Formula, Symmetry, System, Theory, Remark, Result
aqueous-phase silicon–nitrogen bond hydrolysis assisted by H₃PO₄ in silicon nitride modeled as the Si(NH₂)₂F-NH₂ cluster, -, "associative attack at 1 molar etchant, with 3 more water molecules included explicitly", ωB97M-V/SMD//B3LYP-D4, this method missed its lab check; another of the molecules may react from a side branch more easily; ωB97M-V's Si-N barriers are far below those from measured etch rates, ΔG‡ at 25 °C (maximum rise in G from the reactants or any prior minimum) 48.7 kJ mol⁻¹; base-10 logarithm of the per-bond Eyring rate in s⁻¹ at 25 °C and an etchant concentration of 1 mol L⁻¹ 4.3
"amorphous SiO2 of ordinary density, built by bond switching", -, "one Cl2 molecule, at one cell's bottleneck, in a ring of 8 Si and 8 O atoms, centred 2.41 Å from the nearest atom of the undisturbed glass, closest contact Cl to O 2.65 Å, at the transition state", r2SCAN+rVV10, the glass is a bond-switching model, Bader charge q_mol of the molecule 0.01 e; molecular bond length d 1.971 Å; maximum atomic displacement of the glass 0.36 Å; glass strain energy 0.72 eV
protolytic elimination of HCl from Al(CH₃)₂Cl + PH₃ to form Al(CH₃)₂(PH₂) in the gas phase, -, -, PBE0-D3(BJ)//ωB97X-D3(BJ), -, ΔrH(298 K) 116.6 kJ mol⁻¹
a-InGaZnO (In:Ga:Zn = 1:4:1), -, "Ga atom (bonded to 4 O; 3.58 Å from the defect) at an O vacancy holding one H (charge +1; as H on metal; the missing O was bonded to 3 Ga; nearest metals Ga at 1.7 Å, Ga at 1.9 Å, Ga at 2.4 Å, Ga at 3.6 Å and Ga at 3.8 Å)", DFT (r2SCAN), such values missed their lab check; a learned potential made the glass, ⁷¹Ga QCC (C_Q) -22.6 MHz; quadrupolar asymmetry parameter ηQ 0.46
α-Al2O3, R-3c, "Ag on Al's site, net spin 1 μB at charge -1 and 0 μB at charge -2", HISS, "such barriers missed their lab check, and real ones can be far lower", "classical activation energy for electron capture at charge -1, from the CC diagram 2.49 eV; Marcus-theory energy barrier to electron capture, initial charge -1 1.97 eV; ΔEb for h⁺ capture (Marcus), initial charge state -2 1.09 eV"
unimolecular decomposition MgCl(NiPr₂)⁻ → NiPr₂ + MgCl⁻ in vacuum, -, -, ωB97M-V//ωB97X-D3(BJ), not checked against measurements, energy change on dissociation at 0 K 1.91 eV
a-InGaZnO (In:Ga:Zn = 1:3:6), -, "O atom (neighbours Ga at 1.83 Å (which has 4 O), Zn at 1.98 Å (4 O), Zn at 2.02 Å (4 O), Zn at 2.27 Å (4 O); 2.4 Å from the defect) at interstitial H (charge -1; as H on metal; nearest metals Zn at 1.7 Å, Zn at 1.8 Å, Zn at 1.9 Å, Zn at 2.4 Å and Ga at 3.1 Å)", HSE06 on r2SCAN geometries, "such values missed their lab check; a learned potential made the glass; usually not the lowest form at this charge; includes a lasting rearrangement of the glass; the sign means little, as η is near 1", ¹⁷O quadrupolar coupling constant C_Q 3.34 MHz; quadrupolar asymmetry parameter ηQ 0.98
amorphous In-Ga-Zn oxide (In:Ga:Zn = 2:3:1), -, "O atom (bonded to 1 In and 2 Ga; 2.65 Å from the defect) at an O vacancy holding one H (charge -1; as H on metal; the missing O was bonded to 1 In and 2 Ga; nearest metals Ga at 1.7 Å, In at 1.8 Å, Ga at 2.1 Å, Ga at 3.0 Å and Ga at 3.5 Å)", LAK on r2SCAN geometries, "such values missed their lab check; a learned potential made the glass; the structure isn't a minimum in HSE06; metals trap two of the electrons, and in HSE06 such forms are almost never as stable as charge +1; includes a lasting rearrangement of the glass", ¹⁷O quadrupolar coupling constant C_Q 4.76 MHz
W self-diffusion along the Σ5 (001) twist grain boundary in bcc W, -, -, RPBE, the same calculation in r2SCAN missed its lab check, "Q ∥ [310] (incl. any defect formation) 2.27 eV; Q ∥ [1̄30] (incl. any defect formation) 2.27 eV; activation energy difference relative to bulk diffusion, along the easiest direction -2.60 eV"
4H-SiC, No. 186, "Si vacancy paired with antisite C on the Si sublattice, h and k Si sites, moment 0 μB for q = 0 and 1 μB for q = -1, metastable structure for q = -1", DD-r2SCAN, the spin is unsure; may be a broken-symmetry spin state; such values missed their lab check, "spectral width of the emission at T = 0 K (e⁻ capture, initial q = 0) 0.32 eV; photoluminescence linewidth at 0 K for recombination of a valence-band hole with the defect in charge state -1 0.38 eV"
surface reaction HCOOH_ads → CHOH_ads + O_ads on Ru(0001) with 5.9 × 10¹⁴ cm⁻² of preadsorbed CH₃, -, simulation cell of 1.02 nm² in the surface plane, harmonic transition-state theory on r2SCAN+rVV10//rev-vdW-DF2, the same calculation in rev-vdW-DF2 missed its lab check on clean surfaces' barriers; any barrier to entering the layer is left out, "common logarithm of the reaction probability per surface collision from the gas phase at 300 °C, layer blocking not included -5.7"
hydroxylated monoclinic ZrO₂ (1̄11) facet with 4.5 μ-OH groups per nm², -, "surface Zr atom (bonded to 6 O, and to C of the adsorbate; 1.8 Å below the adsorbate-free surface's top heavy atom) beside intact adsorbed AlEt3, coverage = 0.75/nm2", PBEsol ΔSCF on r2SCAN+rVV10 geometries, "its lab check passed, but had no case like this; a bond of the surface opens; less sure, as electrons probably drifted into a level that the hole pulls down; less sure for a transition metal in a compound", Zr 3d5/2 binding energy shift relative to the substrate peak 0.01 eV
α-AlF₃(011̄2) at its sixfold-coordinated site, -, "reaction Al* + 3 F* + 3 NH3(g) → Al vacancy + Al(NH2)3(g) + 3 HF(g) at a top Al atom (originally bonded to 6 F), lateral cell area of 1.92 nm²", RPBE//r2SCAN+rVV10, r2SCAN+rVV10 missed its lab check on which materials etch, energy change of the overall reaction per etched atom 6.33 eV
amorphous Ga-Zn oxide (Ga:Zn = 5:1), -, "O atom (bonded to 3 Ga at 1.85 to 1.92 Å), defect-free, quenched sample 6", HSE06 on r2SCAN geometries, such values missed their lab check; a learned potential made the glass, ¹⁷O quadrupolar coupling constant C_Q 5.59 MHz
reaction of H₃O⁺(aq) with the InAs model cluster In(OH)₂(H₂O)-AsH₂ that hydrolyzes the In–As bond, -, "1 M etchant, +3 explicit H2O, hydrolytic cleavage", ωB97M-V/SMD//B3LYP-D4, "this method missed its lab check; the change with temperature is unreliable; the metal has fewer neighbors than in many solids, so may react far more easily than its film; the metal may hold too few waters; ωB97M-V's barriers on metals are below measured ones", base-10 logarithm of the per-bond Eyring rate in s⁻¹ at 80 °C and an etchant concentration of 1 mol L⁻¹ -2.1; base-10 logarithm of the per-bond Eyring rate in s⁻¹ at 160 °C and an etchant concentration of 1 mol L⁻¹ 0.7
w-AlN, -, "Zr incorporated on the Al sublattice paired with C incorporated on the N sublattice, charge -1, spin 1/2, about Cs symmetry, nucleus: Al with 4 N at 1.84 to 1.90 Å, 3.22 Å from the atom with the most spin, mean of 2 alike", hybrid DFT (HSE06), the isotropic part lacks core polarization, ²⁷Al isotropic hyperfine coupling constant 46.1 MHz; axial part b of the aluminum-27 hyperfine interaction (A∥ = A_iso + 2b) 2.17 MHz